Calculated properties

formula, symmetry, case, theory, remark, lattice thermal conductivity in its best direction at 100 K by the Boltzmann equation in HSE06 [W/(m K)], mean lattice thermal conductivity with one isotope of each element at 100 K by the Boltzmann equation in HSE06 [W/(m K)], lattice thermal conductivity along a at 100 K by the Boltzmann equation in HSE06 [W/(m K)], lattice thermal conductivity along b at 100 K by the Boltzmann equation in HSE06 [W/(m K)], lattice thermal conductivity along c at 100 K by the Boltzmann equation in HSE06 [W/(m K)]
MoO(SO4), P21/m, temperature: 100, HSE, without scattering by spins, 15.45, 11.34, 15.42, 11.14, 6.73